First-principles data

| formula | symmetry | case | theory | remark | result |
|---|---|---|---|---|---|
| CsRbPdH2 | R3m | - | r²SCAN | - | conduction-band effective mass 0.77 m0 |
| SrZrP2O8 | C2/m | - | HSE | - | calculated min. direct gap 5.877 eV |
| PtNiSi2 | P4mm | - | GGA-PBEsol | - | room-temperature resistivity 15.1 μΩ-cm |
| Pt8NiPd | P4/m, no. 83 | - | CHGNet 0.3.0 (machine-learned potential) | - | wavenumber of the lowest-lying optical phonon at the Brillouin zone centre (negative if imaginary) 54.59 1/cm |
| Cs2SnCl3Br | I4mm, no. 107 | - | SevenNet-0 (machine-learned potential) | - | C44 0.77 GPa; Poisson's ratio from the Hill-averaged bulk and shear moduli 0.385 |
| TaPd2 | Immm, no. 71 | -0.75% biaxial strain in the (100) plane | WC | - | calculated bandgap 0.00 eV |
| CuGa3P2Se2 | P-4m2, no. 115 | - | MS1 | - | V/N 21.2 Å3/atom |
| Ti2AgAl3 | Cmmm, no. 65 | - | EAM (force field) | doubtful: it relaxed to a cell whose proportions differ from the given one's by over 8% | V/N 17.4 Å3/atom |